DFT results

## tetragonal Al4MnGd2Si2 (No. 139)
r2SCAN results
remark: the magnetic order is undecided
highest magnetic moment on any atom: 7.16 μB
spontaneous magnetization: 0.87 T
absolute spin polarisation at the Fermi level: 13 %
ferromagnetic stabilization energy relative to the lowest competing magnetic order: -33 meV per magnetic atom

## monoclinic MnCa3O4 (No. 12)
r2SCAN+U results
highest magnetic moment on any atom: 4.34 μB
spontaneous magnetization: 0.00 T
ferromagnetic stabilization energy relative to the lowest competing magnetic order: -3 meV per magnetic atom

## monoclinic Ti3Te4 (No. 12)
r2SCAN results
highest magnetic moment on any atom: 0.89 μB
spontaneous magnetization: 0.06 T
absolute spin polarisation at the Fermi level: 25 %

## triclinic VHf15O32 (No. 1)
r2SCAN results
remark: the magnetic order is undecided
highest magnetic moment on any atom: 0.81 μB
spontaneous magnetization: 0.02 T
ferromagnetic stabilization energy relative to the lowest competing magnetic order: 0.0 meV per magnetic atom

## monoclinic W5Li7O16 (No. 8)
r2SCAN results
remark: the magnetic order is undecided
highest magnetic moment on any atom: 0.16 μB
spontaneous magnetization: 0.04 T
absolute spin polarisation at the Fermi level: 13 %
ferromagnetic stabilization energy relative to the lowest competing magnetic order: -1 meV per magnetic atom

## orthorhombic NiCe (No. 63)
r2SCAN results
highest magnetic moment on any atom: 0.73 μB
spontaneous magnetization: 0.25 T
absolute spin polarisation at the Fermi level: 57 %
ferromagnetic stabilization energy relative to the lowest competing magnetic order: 5 meV per magnetic atom

## tetragonal Hg3Ti5 (No. 123)
r2SCAN results
remark: the magnetic order is undecided
highest magnetic moment on any atom: 1.01 μB
spontaneous magnetization: 0.00 T
absolute spin polarisation at the Fermi level: 0.00 %
ferromagnetic stabilization energy relative to the lowest competing magnetic order: -2 meV per magnetic atom

## orthorhombic MoVZr (No. 74)
r2SCAN results
highest magnetic moment on any atom: 0.58 μB
spontaneous magnetization: 0.00 T
absolute spin polarisation at the Fermi level: 0.00 %
ferromagnetic stabilization energy relative to the lowest competing magnetic order: -5 meV per magnetic atom